First-principles data

r2SCAN predicts that Mn substituting for Ti (site 1 of 2) in SrTi4O8 (space group R-3m) (1 in 8) (remark: doubtful) has a spin polarisation near the Fermi level of 46.06 %.
LDA predicts that the (100) surface of Co7Cu (space group Imm2, No. 44) (3.7 Å thin film) (remark: doubtful) has a spin polarisation near the Fermi level of -74.21 %.
HSE06 predicts that the (110) surface of Co3Fe5Pt2 (space group P4/mmm, No. 123) (7.7 Å thin film) (remark: doubtful) has a spin polarisation near the Fermi level of 6.02 %.
r²SCAN+rVV10 predicts that the (001) surface of MnPt2Zn8 (space group Immm, No. 71) (10.5 Å thin film) (remark: not the ground state; doubtful) has a spin polarisation near the Fermi level of -26.67 %.
r2SCAN gives the (110) surface of Ga2MnPd3 (space group P4/mmm, No. 123) (6.6 Å thin film) a spin polarisation near the Fermi level of -9.57 % and a maximum spin magnetic moment on a single atom of 4.412 μ_B.
HSE06 gives the (100) surface of BFe2SiY (space group I4mm, No. 107) (3.7 Å thin film) (remark: doubtful) a spin polarisation near the Fermi level of -20.11 %.
r²SCAN+rVV10 gives full-Heusler Co2FeGe (remark: doubtful) a spin polarisation near the Fermi level of 26.04 %.
PBEsol predicts that CeZn5 (space group P6/mmm, No. 191) (remark: doubtful) has a spin polarisation near the Fermi level of 42.28 %.
PBEsol gives a Fe dopant on a Pd site (site 2 of 3) in Pd3RhTe6 (space group R3, No. 146) (sublattice concentration 1/12) a spin polarisation near the Fermi level of -6.74 %, a cell spin magnetic moment of 1.473 μ_B and a maximum spin magnetic moment on a single atom of 1.592 μ_B.
HSE06 predicts that H16Mg7Ti (space group Fm-3m, No. 225) (remark: doubtful) has a spin polarisation near the Fermi level of -57.00 %.
PBEsol predicts that AlNi3Pd3Pt (space group C2/c, No. 15) has a spin polarisation near the Fermi level of -33.48 %, a maximum spin magnetic moment on a single atom of 0.537 μ_B and an enthalpy of mixing ΔH_mix from the I4/mmm end members Pt4Pd3Al and Ni4Pd3Al of -3.963 meV atom⁻¹.
optB88-vdW gives a Co substitutional in fcc Ir (12.5% Co doping) a spin polarisation near the Fermi level of 5.96 %.
HISS predicts that the (11-20) surface of CoAl5 (space group P-3m1) (8.4 Å film) has a spin polarisation near the Fermi level of 6.28 % and a maximum spin magnetic moment on a single atom of 1.802 μ_B.
rVV10 gives Se5V (space group Cmcm, No. 63) a spin polarisation near the Fermi level of 52.90 % and a maximum spin magnetic moment on a single atom of 1.108 μ_B.
r2SCAN predicts that a Pb dopant on an In site in InNi4U (space group F-43m, No. 216) (sublattice concentration 1/4) (remark: doubtful: the cells may be in different spin or electronic states, so their differences needn't come from the stated change) has a spin polarisation near the Fermi level of 46.36 % and a cell spin magnetic moment of 1.679 μ_B.
PBEsol predicts that Ni substituting for Cr (site 1 of 3) in Cr3HfTi2N6 (space group P3m1) (1 in 12) (remark: doubtful: two programs disagree under PBEsol) has a spin polarisation near the Fermi level of 2.17 % and a cell spin magnetic moment of 24.1 μ_B.
HSE06 gives a neutral Ca vacancy in BaBiCaCuO5 (space group P4mm, No. 99) (supercell of 36 atoms) (remark: doubtful) a spin polarisation near the Fermi level of 28.58 %, a cell spin magnetic moment of 3.443 μ_B and a maximum spin magnetic moment on a single atom of 0.692 μ_B.
r²SCAN+rVV10 gives a Fe dopant on a vanadium site in HfN5Ti3V (space group R3m, No. 160) (sublattice concentration 1/4) a spin polarisation near the Fermi level of 8.59 % and a maximum spin magnetic moment on a single atom of 3.409 μ_B.
r2SCAN gives a Cl dopant on an O site in spinel Mg2O4V (6.25% Cl doping) a spin polarisation near the Fermi level of 99.98 %, a cell spin magnetic moment of 5 μ_B and a maximum spin magnetic moment on a single atom of 1.504 μ_B.
PBEsol gives a thin (111)-oriented layer of Al3Dy (with a thickness of about 7 Å) (remark: doubtful) a spin polarisation near the Fermi level of -66.63 %.
HSE12s predicts that AuCo2Zr3 (space group P4/mmm, No. 123) has a spin polarisation near the Fermi level of 29.06 % and a maximum spin magnetic moment on a single atom of 1.927 μ_B.
r²SCAN+rVV10 predicts that the (11-20) surface of CrIr (space group P-6m2, No. 187) (4.0 Å thin film) (remark: doubtful) has a spin polarisation near the Fermi level of 73.07 %.
vdW-DF predicts that the (110) surface of CoInIrSc (space group F-43m, No. 216) (4.4 Å thin film) has a spin polarisation near the Fermi level of -49.74 % and a maximum spin magnetic moment on a single atom of 0.855 μ_B.
r2SCAN predicts that a Co dopant on a Fe site (site 2 of 3) in Fe5Hf6Ni (space group C2/m, No. 12) (sublattice concentration 1/10) has a spin polarisation near the Fermi level of 16.58 % and a maximum spin magnetic moment on a single atom of 1.253 μ_B.
PBEsol predicts that a vanadium dopant on a Ta site (site 3 of 3) in O6Ta3W (space group R3, No. 146) (sublattice concentration 1/12) has a spin polarisation near the Fermi level of 1.01 %, a cell spin magnetic moment of 1.576 μ_B and a maximum spin magnetic moment on a single atom of 1.448 μ_B.
r2SCAN gives neutral antisite Mn on the Si sublattice in FeMnSi2 (space group P4/mmm, No. 123) (supercell of 32 atoms) a spin polarisation near the Fermi level of -29.62 %, a cell spin magnetic moment of 7.955 μ_B and a maximum spin magnetic moment on a single atom of 2.646 μ_B.
PBEsol predicts that AgDySb2 (space group P4/nmm, No. 129) has a spin polarisation near the Fermi level of -83.64 % and a maximum spin magnetic moment on a single atom of 4.689 μ_B.
r2SCAN predicts that neutral antisite Cr on the Ir sublattice (site 2 of 2) in CrIr6Ti (space group P-6m2, No. 187) (supercell of 24 atoms) has a spin polarisation near the Fermi level of 12.45 % and a maximum spin magnetic moment on a single atom of 2.564 μ_B.
LDA gives the (101) surface of CaFe2Si2 (space group I4/mmm, No. 139) (3.6 Å thin film) (remark: doubtful) a spin polarisation near the Fermi level of -13.35 %.
HSE06 gives a Zn dopant on an Al site (site 2 of 2) in Al3Co4Ta (space group I4/mmm, No. 139) (sublattice concentration 1/12) (remark: doubtful) a spin polarisation near the Fermi level of -21.14 % and a cell spin magnetic moment of 11.37 μ_B.
r2SCAN predicts that the (110) surface of Fe2Pd3Au (space group P4/mmm) (7.7 Å film) (remark: doubtful) has a spin polarisation near the Fermi level of -51.31 %.
r2SCAN gives EuLaI4 (space group C2/c) a spin polarisation near the Fermi level of 25.95 % and a maximum spin magnetic moment on a single atom of 6.995 μ_B.